Computed values

At the DFT-LDA level, a two-dimensional (2D) nanosheet of BiGaGeTe4 (No. 12) (2L) shows an E_vac − E_VBM of 4.79 eV.

At the HSE06 hybrid DFT level, the (100) face of Ag2BInS4 (No. 82) (slab thickness = 11.1 Å) shows an E_vac − E_VBM of 5.67 eV.

According to DFT (PBEsol), a two-dimensional (2D) nanosheet of As2SeTe2 has an E_vac − E_VBM of 4.90 eV.

At the HSE06 hybrid DFT level, the (010) surface of ZnTiO3 (Cmc21) (6.8 Å film) shows an E_vac − E_VBM of 7.23 eV.

At the AM05 level, the (100) face of AsGa2In3Sb4 (No. 44) (slab thickness = 8.9 Å) shows an E_vac − E_VBM of 4.42 eV.

According to r2SCAN meta-GGA, the (100) face of Ge2Pt3SiTi3 (No. 44) (slab thickness = 8.3 Å) has an E_vac − E_VBM of 4.35 eV.

At the r2SCAN meta-GGA level, the (110) face of CdClO2Sb (No. 11) (slab thickness = 13.2 Å) shows an E_vac − E_VBM of 6.49 eV.

At the DFT-LDA level, the (001) face of GeSe3Sr (No. 12) (slab thickness = 18.8 Å) shows an E_vac − E_VBM of 5.13 eV.

According to DFT-LDA, the (11-20) face of BGaP2 (No. 156) (slab thickness = 3.5 Å) has an E_vac − E_VBM of 5.72 eV.

At the DFT-LDA level, the (001) face of IrPTe (No. 198) (slab thickness = 9.0 Å) shows an E_vac − E_VBM of 5.11 eV.

According to DFT-LDA, the (010) surface of SbAlTe3 (P21/m) (4.0 Å film) has an E_vac − E_VBM of 5.64 eV.

At the r2SCAN+rVV10 level, a sheet of W2SeTe3 (P2/m) (2 layers) shows an E_vac − E_VBM of 4.67 eV.